r²SCAN+rVV10 gives NdB₆ (111) on an Ag₂SeO₄ (001) substrate a shortest interatomic distance across the interface of 2.41 Å and an interface dipole potential of -1.34 eV.
r²SCAN+rVV10 with HSE06 band edges gives LaLuO₃ (100)/Si₃Ge (210) [diamond structure (310)] a valence band offset (film relative to the substrate) of -4.01 eV and a conduction band offset (film relative to the substrate) of 1.72 eV.